compound, symmetry, case, method, remark, substitution energy [eV]
trigonal WMoS3Se, P3m1, "Cr atom occupying a Mo lattice site (CrMo), site fraction 1/4", PBE+D3(BJ), doubtful, 0.85
monoclinic SnGe2SeTe2, Cm, "In atom occupying a Ge lattice site (InGe) (site 1 of 2), site fraction 1/8", LDA, doubtful: it includes the strain energy of another functional's geometry, -0.44
HfSiN2O, P21, "Bi substituting for Si, 1 in 6", r²SCAN+D3(BJ), doubtful: it includes the strain energy of another functional's geometry, 7.06
monoclinic YTaO4, P21, "H atom occupying an O lattice site (HO) (site 2 of 4), site fraction 1/16", MACE-MPA-0+D3(BJ) (machine-learned potential), -, 4.72
cubic YTaW4, F-43m, "Zr atom occupying a Ta lattice site (ZrTa), site fraction 1/4", GGA-PBE, doubtful: it includes the strain energy of another functional's geometry, -0.43
delafossite AgInO2, R-3m, "Pb substituting for Ag, 1 in 7", GGA-PBE, doubtful: it includes the strain energy of another functional's geometry, 0.05
zinc-blende AlAs, F-43m, "Si substituting for As, 1 in 16", GGA-PBEsol, doubtful: it includes the strain energy of another functional's geometry, 2.05
triclinic ZnTiO3, P-1, "Mg atom occupying a Zn lattice site (MgZn), site fraction 1/6", GGA-PBEsol, -, -3.03
rhombohedral Hf2Zr2C3N, R-3m, "Mo atom occupying a Hf lattice site (MoHf), site fraction 1/8", r²SCAN, -, 3.27
trigonal In2Ga2SSe3, P3m1, "Co atom occupying an In lattice site (CoIn) (next to 1 Ga and 3 Se), site fraction 1/8", PET-OMat-S+D3(BJ) (machine-learned potential), -, 1.88
tetragonal MoSiAs, P4/nmm, "Ge atom occupying a Si lattice site (GeSi), site fraction 1/8", GGA-PBE, -, 0.60
trigonal BaMg2Bi2, P-3m1, "La atom occupying a Ba lattice site (LaBa), site fraction 1/6", PET-OMat-S (machine-learned potential), -, 0.40
Ga3Al3N5P, P3m1, "Cd substituting for Ga (site 2 of 3), 1 in 9", GGA-PBE, -, 1.20
orthorhombic SrB4S7, Pmn21, "Ba atom occupying a Sr lattice site (BaSr), site fraction 1/4", PET-OMat-S (machine-learned potential), -, -0.22
monoclinic Ta2NbP3, C2, "W atom occupying a Ta lattice site (WTa) (site 1 of 2), site fraction 1/10", MACE-MPA-0 (machine-learned potential), -, 0.91
Ga2Al2SiO8, Cm, "Hg substituting for Al (6-fold site), 1 in 4", GGA-PBE, -, 8.81